DFT results

We ran r²SCAN+rVV10//rev-vdW-DF2 on the reaction Mo((CH3)3CN)2Cl* + AlH3Cl* → MoH((CH3)3CN)2Cl* + AlH2Cl* on Mo(110) (remark: this method puts whole depositions too far uphill; a bond is so stretched that an adsorbate may be little more than its pieces; a ligand is bound by another atom than usual) and found that its reaction energy (each species adsorbed separately) is -1.00 eV. We ran rev-vdW-DF2 on solid Al(C9H11F6N2O)(Me)2 (C9H11F6N2O has SMILES CN(C)CCN=C(C=C([O-])C(F)(F)F)C(F)(F)F) (molecular crystal (hypothetical), prototype: In analogue, space group: P21/c, f.u. per primitive cell: 4, disorder: approximated by an ordered model) (remark: this method missed its lab check on differences between like compounds; this functional's sublimation energies depend on the pseudopotentials) and found that its static sublimation energy (no vibrations) is 108.2 kJ/mol, its sublimation enthalpy at 298 K is 102.1 kJ/mol, its energy to separate the crystal into unrelaxed molecules is 115.0 kJ/mol and its energy change of a free molecule on relaxing from its shape in the crystal is -6.8 kJ/mol. When lithium- and silicon-codoped wurtzite GaN, with 12.5% and 25% of cation sites occupied, respectively (zero stress, one Ga30Si12Li6N48 special quasirandom structure (SQS)) is calculated with HSE06 (remark: not checked against measurements), the lattice constant a is 3.121 Å and the lattice constant c is 5.070 Å. When HfO2, tetragonal, S.G. P42/nmc, 6.25% of cation sites occupied by Ce (lattice-matched to the polar phase's (111) plane under -3% biaxial strain, own minimum-energy orientation, cation disorder from a single Hf30Ce2O64 SQS) is calculated with r2SCAN (remark: not checked against measurements; the tetragonal cell is distorted, and is tetragonal only on average), the shortest edge of the pseudocubic cell is 5.140 Å, the middle edge of the pseudocubic cell is 5.148 Å and the longest edge of the pseudocubic cell is 5.291 Å. We ran HSE06 on a pair made of a N-on-O substitution and a missing In atom in InGaZnO4 (IGZO) (space group No. 10) (Ga and Zn ordered in rows, charge 0, spin 1, on the In site with 6 O at a mean 2.19 Å and the O site with 1 Ga and 3 In at a mean 2.15 Å, about C1 symmetry, nucleus: In with 5 O at 2.10 to 2.24 Å and 1 N at 2.36 Å, 2.36 Å from the atom with the most spin) (remark: the isotropic part lacks core polarization) and found that its isotropic ¹¹⁵In hyperfine coupling a is 151 MHz and its axial ¹¹⁵In hyperfine coupling b (A∥ = a + 2b) is 13.5 MHz. We ran optB88-vdW//r²SCAN+rVV10 on the reaction BuSH → SBu* + H* (by S-H scission; BuSH = butanethiol) on pristine Ru(0001) (slab cell with a surface area of 1.01 nm²) (remark: not checked against measurements) and found that its reaction energy (from the separated reactants to the adsorbed products) is -3.02 eV. When the etch step (*O)3Hf(OH) + HCl(g) → (*O)3HfCl + H2O(g) (HCl replacing OH; Hf in place of the reacting Si atom) on single-silanol-terminated (101) surface of α-cristobalite SiO2 with a hydroxyl density of 4.9 nm⁻² (1.63 nm² slab model) is calculated with rev-vdW-DF2//r²SCAN+rVV10 (remark: r2SCAN+rVV10 missed its lab check on barriers; a higher saddle may lie on the way; the saddle covers only a later part of the step; the saddle covers only part of the step), the reverse barrier (from the adsorbed products) is 0.12 eV. When a free-standing 0.95 nm diameter [110] nanowire of PtAl (space group P213) (34 atoms per repeat, as Al17Pt17) is calculated with PBEsol on rescaled r²SCAN geometries (remark: this method missed its lab check on elements' work functions; partly reconstructed from the ideal cut), the work function is 4.49 eV. When interstitial P in γ-InSe (space group R3m) is calculated with G₀W₀@r²SCAN + r²SCAN+rVV10 relaxation energies (remark: a lower state may be missing; not converged with the cell's size; not checked against measurements), the transition level above valence band (+1/0) is 0.46 eV and the transition level above valence band (0/-1) is 0.83 eV. We ran RPBE//r²SCAN+rVV10 on the removal of one surface atom as SiO(g) on 4H-SiC(0001), with one H on each top Si atom, after adsorbing 1.0 O per nm² (A = 0.98 nm² per surface cell) (remark: not checked against measurements; an upper bound; on the hexagonally stacked one of this polytype's two terraces) and found that its removal energy (at the easiest site found, with any ligands taken from the surface) is 5.71 eV. We ran r²SCAN+rVV10 on the band of the rock of CH3 bonded to Si (the highest in wavenumber of 3 such; 3 modes per cell) at the reacting site after the step O-H* + SiMe3(NMe2) → O-SiMe3* + HNMe2 on hydroxylated m-ZrO2(-111) with 4.5 bridging OH/nm² (A_cell = 1.3 nm²) (remark: such values missed their lab check in r2SCAN+rVV10; the product may have lower forms) and found that its harmonic wavenumber of the band's lowest mode is 831 cm-1 and its harmonic wavenumber of the band's highest mode is 857 cm-1. When the etch step (*Si)2SiF2 + H(g) → (*Si)SiHF2 + *Si• (H• breaking the Si-Si back bond; once the site has reacted with 1 F2) on Si(100)-(2×1) slab fully F-capped at the dimers, one F per dimer atom (A = 1.18 nm² per surface cell) is calculated with r²SCAN+rVV10, the length of the new Si-H bond in the product is 1.48 Å. We ran rev-vdW-DF2//r²SCAN+rVV10 on the reaction Zr* + F* + CH4(g) → Zr(CH3)* + HF(g) at the added Zr atom (originally bonded to 6 F) on β-ZrF4(100) with one additional formula unit of ZrF4 (A = 1.54 nm² per surface cell) (remark: not checked against measurements) and found that its reaction energy of the ligand's uptake is 2.37 eV. We ran LDA on the P21/c monoclinic phase of HfO2 with Ba dopants at 3.12% of cation sites and charge-neutralizing O vacancies at 1.56% of sites (lattice-matched to the polar phase's (111) plane under +2% biaxial strain, own minimum-energy orientation, cation disorder from a single Hf31BaO63 SQS) (remark: not checked against measurements) and found that its energy relative to the polar Pca21 film is -12.0 meV per formula unit. We ran RPBE + Boltzmann transport on LuIr3B2 (space group No. 191) (remark: the same calculation in r2SCAN missed its lab check; the phonons aren't converged; the lattice has imaginary phonons at 295 K in one or more functionals; the mean free path is too short for Boltzmann transport to be reliable) and found that its electron mean free path at 295 K, as ρλ over the phonon-limited resistivity (along a) is 2.44 nm, its electron mean free path at 295 K, as ρλ over the phonon-limited resistivity (along c) is 2.75 nm, its current-weighted electron mean free path at 295 K (along a) is 3.31 nm and its current-weighted electron mean free path at 295 K (along c) is 3.58 nm. When the gas-phase dissociation AlCl2(OSiMe3)⁺ → AlCl(OSiMe3) + Cl⁺ is calculated with ωB97M-V//ωB97X-D3(BJ) (remark: not checked against measurements), the dissociation energy at 0 K is 8.75 eV.